Simulation summary

AlB₂N₂P [#156], at 2 GPa | DFT (r2SCAN) | atomic volume: 9.4 Å^3/atom
Mo₄CuGeC₂ [#187], on the lattice of Mo4AuGeC2 | DFT (r2SCAN) | K_0: 167 GPa
Y₂HfTaZn₁₂ [#187] | MACE-MPA-0 (machine-learned potential) | K_0: 81 GPa
C₆H₆Ga₂F₂O₄ [#2] | ωB97X | calculated E_gap: 9.53 eV
ZrV₂Se₄ [#8] | DFT (r2SCAN) | atomic volume: 21.2 Å^3/atom
Hf₂BiAs [#166] | AM05 | K_0: 111 GPa
La3Cu3Sb4 [I-43d] | vdW-DF2 | threshold energy for strong absorption (10 per micrometer): 1.074 eV | optical reflectance for 589 nm light: 57.70 % | refractive index at 589 nm: 4.226 | extinction coefficient κ (λ = 589 nm): 3.557 | refractive index at 193 nm: 1.012 | extinction coefficient κ (λ = 193 nm): 2.002
Ba₂Au₄GaGe₃ [#115] | DFT (r2SCAN) | formation energy from the elements: -0.56 eV atom⁻¹
Ta₅Ru [#12] | PBEsol+DMFT | maximum PM-phase persistent d-shell moment: 0.029 μ_B | largest instantaneous d-shell moment m_inst: 1.510 μ_B | quasiparticle mass enhancement factor m*/m_b: 1.013
RePtS₂Se₂ [#6] | DFT (LDA) | density of states N(E) averaged over approximately E_F ± 0.2 eV: 0.574 states/eV per atom
Bi₂Se₃ [#159], +2% biaxial strain in the (10-10) plane | PBEsol+D3(BJ) | electron effective mass m*: 0.26 m_e; vs measured: unstrained Bi2Se3 (trigonal, R-3m): electron mass = 0.15 m_e (density-of-states)
Sc₂Ti₂O₇ [#227] | SevenNet-l3i5 (machine-learned potential) | formation energy from the elements: -3.18 eV atom⁻¹